First-principles data

compound, space group, case, theory, remark, result
cubic CdTe, -, "Os_Cd center, μ_tot(q = 0) = 2 μB, μ_tot(q = -1) = 3 μB", HSE, "the spin is unsure; a lower electronic state was found; from an extrapolated curve; such barriers missed their lab check, and real ones can be far lower", "height of the crossing point above the initial-state minimum in the configuration coordinate diagram, hole capture at q = -1 1.58 eV"
m-HfO2(010) with TiN(001) top and bottom electrodes and 7.5 additional O atoms per nm², -, added O atom (bonded to 4 Ti at 2.01 to 2.31 Å; 0.3 Å into the electrode from the electrode's outer plane) at O on N's site (0.3 Å into the electrode from the electrode's outer plane) in a stack, LAK ΔSCF on r2SCAN geometries, atoms' shifts narrowly missed their lab check; one small model of the interface; the shift's zero is unsure by a few tenths of an eV; includes this model's interface dipole, O 1s core-level shift relative to the mean binding energy 3 to 5.5 Å from the metal in defect-free monoclinic HfO2(010) -0.43 eV
H interstitial in 1:2:4 (Al:Sn:Zn) amorphous Al-Sn-Zn oxide, -, averaged over sites, DD-PBE0, "a learned potential made the glass; leaves out levels buried in the valence band, so may be too shallow", Kohn-Sham eigenvalue of the occupied H state minus E_CBM (q = -1) -3.30 eV
Si vacancy near the Si4O5N2/Si(001) interface, -, "Δz = 3.4 Å into Si from interface 1, site with coordination 4 (all Si)", HSE, one site in one model; a nearby site is lower; a lower state of another sort isn't counted; a broken-symmetry spin state; this method missed its lab check, vertical charge transition level above the Si VBM (charge +1 → 0) 0.29 eV; Franck-Condon relaxation energy in charge state 0 after the vertical transition from +1 0.21 eV; vertical charge transition level above the Si VBM (charge 0 → +1) -0.10 eV; Franck-Condon relaxation energy in charge state +1 after the vertical transition from 0 0.18 eV; mass-weighted distortion ΔQ (+1/0) 2.1 amu^½ Å
"bare WC(0001), ending in W", -, "ordered monolayer of the thiol C10H5F17S (R-SH → RS* + ½ H2, R = 1H,1H,2H,2H-perfluorodecyl), 2.28 molecules per nm², 1 per cell", rev-vdW-DF2, this kind of calculation missed its lab check; such tilts were far too large, tail tilt angle θ from the surface normal 57 deg
Ge(100)-2×1 with the dangling bond of every dimer atom saturated by one H, -, "etch step (*Ge)2(*GeH)Ge(NH2) + HF(g) → (*Ge)2GeF(NH2) + *GeH2 (HF breaking the Ge-Ge dimer bond), 1.28 nm² surface cell", transition-state theory on RPBE//r2SCAN+rVV10, r2SCAN+rVV10 missed its lab check on barriers; a higher saddle may lie on the way, "log₁₀[r(1 Torr, 250 °C)/s⁻¹] for reaction from the gas phase (r per free site) -7.0; log₁₀[r(1 Torr, 600 °C)/s⁻¹] for reaction from the gas phase (r per free site) -2.8; log base 10 of the per-second reaction rate constant of the adsorbed species at 25 °C -10.8; log base 10 of the per-second reaction rate constant of the adsorbed species at 250 °C -0.4; log base 10 of the per-second reaction rate constant of the adsorbed species at 600 °C 5.2"
amorphous GaZnO_x (Ga/Zn = 5/1), -, "Ga atom (bonded to 4 O at 1.81 to 1.86 Å) (the 3rd highest in coupling of 3 such), non-defective cell, melt-quench realization 8", r2SCAN with semicore states, such values missed their lab check; a learned potential made the glass, ⁷¹Ga C_Q -10.5 MHz
gas-phase oxidative addition Rh(MeCp) + PH3 → RhH(MeCp)(PH2), -, -, r2SCAN-D4//ωB97X-D3(BJ), the same calculation in ωB97M-V missed its lab check on transition metals' reaction enthalpies, heat of reaction ΔH at 298 K -238.7 kJ/mol
"hydroxylated monoclinic HfO2(-111), with 2.3 terminal OH and 2.3 bridging OH per nm²", -, "band of the O-H stretch of OH bonded to Hf (one mode per cell) at the reacting site before the step O-H* + O-Hf(OH)3* → (O)2Hf(OH)2* + H2O (earlier: HfCl4 binds at O-H and loses Cl as HCl, then H2O replaces the grafted group's Cl with OH, releasing HCl (three times)), 1.3 nm² cell", GGA-PBEsol, not checked against measurements, I_IR per cell (E ⊥ surface) 130 km/mol
Pt2Si, I4/mmm, "free-standing 0.77 nm diameter [001] nanowire, 18 atoms per repeat, as Pt12Si6", r²SCAN, "this method missed its lab check on elements' work functions; magnetic here, unlike the bulk, perhaps spuriously", WF 4.85 eV
Mo3Si, Pm-3n, "free-standing 0.96 nm diameter [100] nanowire, 24 atoms per repeat, as Mo18Si6", r²SCAN, -, "proportion of bulk bonds up to 3.28 Å long missing from the unrelaxed as-cut structure 29 %; proportion of under-coordinated atoms in the unrelaxed, as-cut geometry 79 %"
a-InGaZnO4 with OH coverage of 6.9 nm⁻², -, "surface O atom (bonded to Ga, and to Zr of the adsorbate; 0.1 Å above the adsorbate-free surface's top heavy atom) beside the adsorbed product of the step O-H* + O-Zr(NEtMe)3* → (O)2Zr(NEtMe)2* + HNEtMe (earlier: Zr(NEtMe)4 binds at O-H and loses NEtMe as HNEtMe), surface coverage 0.86 nm⁻²", r2SCAN on r2SCAN+rVV10 geometries, "one small patch, and a learned potential made the glass; the surface is metastable, as it has a lower form; the product may have lower forms", Bader atomic charge q(O) in the electronic ground state -1.26 e; Bader charge of O with the core hole (hole charge included) -0.75 e
monoclinic ZrO2, -, "N_O center, on O bonded to 3 Zr at 2.09 Å on average, magnetization 0 μB per cell at charge +1 and 1 μB per cell at charge 0", HISS, one charge is never the lowest (negative U); this method missed its lab check, (+/0) donor level above the valence band 2.42 eV; (+/0) donor level below the conduction band 3.72 eV
clean W(110) surface, -, "surface W atom (bonded to 10 W, and to 2 C and Ru of the adsorbate; 0.1 Å below the adsorbate-free surface's top heavy atom; one of 2 alike) beside intact adsorbed tricarbonyl(1,3-cyclohexadiene)ruthenium, surface coverage 0.88 nm⁻²", r2SCAN on r2SCAN+rVV10 geometries, "partly dissociated, with a bond stretched by over 18%", Bader atomic charge q(W) in the electronic ground state 0.41 e; Bader charge of W with the core hole (hole charge included) -0.19 e; difference between the highest and lowest initial-state W 4f7/2 shifts of like atoms 0.23 eV
"TiN/Al0.86B0.14N/TiN stack in short circuit ((0001)-oriented wurtzite film, N-terminated (111) electrodes)", -, "monodomain film with 8 cation planes, chemically ordered with the minority cation in zigzag chains, lattice mismatch taken up by straining the rocksalt TiN", TASK on r2SCAN+rVV10 geometries, the same calculation in HSE06 missed its lab check; an electrode reconstructed; an interface reacted, electron Schottky barrier height with polarization pointing away from the interface 4.40 eV; Schottky barrier for electrons Φ_Bn (P toward the contact) 4.43 eV; hole Schottky barrier height with polarization pointing away from the interface 1.75 eV; p-type Schottky barrier with polarisation pointing towards the interface 1.72 eV
the reaction HCl* → Cl* + H* on Si-terminated NiSi2(111) precovered with 15.6 Ni per nm², -, 1.15 nm² cell, RPBE//rev-vdW-DF2, -, activation energy from the adsorbed reactant 0.14 eV; reverse reaction barrier with respect to separately adsorbed products 0.58 eV; apparent activation energy relative to the gas-phase reactant 0.14 eV